Calculated properties

Compound	Symmetry	Case	Method	Result
Zr₅Sn₃	P6₃/mcm	-	a learned potential, at 300 K with vibrations, on a structure that the potential relaxed and DFT didn't	V(300 K) from an ML potential including phonons 22.39 Å3/atom
KNa4Au	P4/mmm	-	r2SCAN meta-GGA	bandwidth of hyperbolic dispersion 0.00 eV; chroma in the L*a*b* color space 12; CIELAB L* 84; a* (redness/greenness) 12; b* value -3; minimum plasma frequency over polarization directions 4.14 eV
BaHgS₂	Cmc2₁	-	r2SCAN with independent particles and vdW-DF-cx's gap	IPA optical dielectric constant 7.56; polarization anisotropy of the absorption onset 0.53 eV
AgBe₃ScS₅	R3m	-	r2SCAN meta-GGA	magnetization M 0.0 μB per atom
BaSbO₃Se	R3̄	-	r2SCAN meta-GGA	theoretical Kane parameter Ep for the transition across the lowest direct bandgap 0.34 eV
K₃P₄F₃	P2/m	gap: HSE06, wavelength: 589, thickness: 500	r2SCAN with independent particles and HSE06's gap, at long wavelengths	long-wavelength refractive index (IPA) 2.36; independent-particle birefringence Δn in the long-wavelength limit 0.509
Sr2NbO3N	Immm	-	DD-r2SCANH with spin-orbit coupling	smallest vertical gap relative to the band gap Eg, both from DD-r2SCANH 0.00 eV
half-Heusler LiCdP	F4̄3m	-	r2SCAN, of the electrons alone	n 3.037; n_max − n_min 0.000
Sc₅Si₃	P6₃/mcm	-	r2SCAN meta-GGA	rms Fermi velocity 1.99 10⁵ m/s
LaCd₃N₃	P6₃/m	-	HSE06 hybrid DFT	magnetization M 0.0 μB per atom
Y₂BiIn₃O₉	P6₃cm	temperature: 300	Boltzmann equation in r2SCAN	directionally averaged lattice contribution to the thermal conductivity at room temperature (DFT, r2SCAN) 6.6 W m⁻¹ K⁻¹; lowest principal lattice thermal conductivity at room temperature from the phonon Boltzmann equation with r2SCAN force constants 6.44 W m⁻¹ K⁻¹; ratio of maximum to minimum directional lattice thermal conductivity at room temperature from the Boltzmann transport equation with the r2SCAN functional 1.04; mean phonon Γ/ω (r2SCAN, 300 K) 2.4 %; coherence fraction κC/(κP + κC) at room temperature from r2SCAN BTE calculations 7 %
SrIn₃	I4/mcm	-	r2SCAN+rVV10	bandwidth of hyperbolic dispersion 0.00 eV; chroma in the L*a*b* color space 1; CIELAB L* 91; a* (redness/greenness) 0.00; b* value 1; minimum plasma frequency over polarization directions 5.08 eV